Simulation summary

- tetragonal Ti₂Pd₉Ag intermetallic [P4/mmm, tetragonal]: r2SCAN meta-GGA average atomic basin volume of titanium from Bader analysis 9.5 Å^3, average atomic basin volume of palladium from Bader analysis 16.2 Å^3, average atomic basin volume of silver from Bader analysis 15.4 Å^3
- tetragonal MgPd₂Sn intermetallic [P4/mmm, tetragonal]: r2SCAN meta-GGA absolute value of eQV_zz/h at the palladium nucleus 47.1 MHz, highest nuclear quadrupole resonance frequency of palladium 13.7 MHz, EFG tensor eigenvalue Vzz for Sn 8.24 ×10²¹ V/m², asymmetry parameter of the electric field gradient at Sn 0.00